At the transition-state theory on optB88-vdW//r2SCAN+rVV10 (no better than guessing on published processes) level, the initial uptake of tetrakis(dimethylamido)hafnium with no inhibitor on pair of bare W(110) and, as its reference, amorphous Ta2O5 with 4.7 OH/nm² (precursor pressure of 10 Pa) (remark: r2SCAN+rVV10 missed its lab check on sticking probabilities; first steps on ideal surfaces, not a film's selectivity; one patch of a glass that a learned potential made; the slab has a lower form; this approach missed its lab check on selectivity; uptake on Ta2O5 may be too high; uptake on W(110) may be too high) shows a log10 of the uptake rate ratio of W(110) to Ta2O5 at 150 °C of 0.0, a log10 of the uptake rate ratio of W(110) to Ta2O5 at 250 °C of 0.0 and a log10 of the uptake rate ratio of W(110) to Ta2O5 at 350 °C of 0.0.